First-principles data

With rev-vdW-DF2, we obtain for the band of the Hf-O stretch of O bonded to C and Hf (mixed with the O-C stretch of CH3 bonded to O; 2 modes per cell) at the reacting site before the step O-Hf(OMe)3* + H2S → O-Hf(OMe)2(SH)* + MeOH (earlier: Hf(OMe)4 monomer binds at O-H and loses OMe as MeOH) on α-cristobalite SiO2(101) with 4.9 single silanols per nm² (1.6 nm² cell) (remark: not checked against measurements; less sure, as it couples to atoms that were held) an out-of-plane IR intensity per cell of 23 km/mol.